{"compound": "Au3Bi4Sm3", "space_group": "I-43d, no. 220", "method": "r²SCAN", "density [g/cm³]": 11.76, "energy above competing phases [meV/atom]": -41}
{"compound": "Mn2Co3Al", "space_group": "Cmmm", "method": "r²SCAN", "density [g/cm³]": 7.62, "energy above competing phases [meV/atom]": 36, "cohesive energy [eV/atom]": 4.31, "states at Fermi level [per eV per atom]": 0.37}
{"compound": "N4W3Zr", "space_group": "Pm-3m, no. 221", "method": "r²SCAN", "density [g/cm³]": 13.73, "cohesive energy [eV/atom]": 6.37, "states at Fermi level [per eV per atom]": 0.57}
{"compound": "iron arsenic sulfide", "space_group": "P2_1/c, no. 14", "experimental value": "density 6.07 g/cm³ (arsenopyrite, specific gravity)", "method": "r²SCAN", "density [g/cm³]": 6.34, "energy above competing phases [meV/atom]": 5, "cohesive energy [eV/atom]": 3.86}
{"compound": "C36 NbZn2", "method": "r²SCAN", "density [g/cm³]": 8.40, "energy above competing phases [meV/atom]": -28, "cohesive energy [eV/atom]": 3.36, "states at Fermi level [per eV per atom]": 0.28}
{"compound": "2H-tungsten ditelluride", "space_group": "P6_3/mmc, no. 194", "experimental value": "WTe2 (orthorhombic, Pmn21): density 9.43 g/cm³ (298 K)", "method": "r2SCAN+rVV10", "density [g/cm³]": 9.46, "energy above competing phases [meV/atom]": 30, "cohesive energy [eV/atom]": 4.55}
{"compound": "Cr2S4Ti", "space_group": "C2/m, no. 12", "method": "r²SCAN", "density [g/cm³]": 3.79, "energy above competing phases [meV/atom]": 10, "cohesive energy [eV/atom]": 4.58, "states at Fermi level [per eV per atom]": 0.17}
{"compound": "Fe4Zn5", "space_group": "I4/mmm", "method": "r²SCAN", "density [g/cm³]": 7.92, "energy above competing phases [meV/atom]": 13, "cohesive energy [eV/atom]": 2.90, "states at Fermi level [per eV per atom]": 0.40}